Calculated properties

According to r2SCAN, orthorhombic Na2Se3 (space group Pnma) has an energy above hull of 0.0 meV/atom, a cohesive energy of 2.76 eV/atom and a density of 3.79 g/cm³.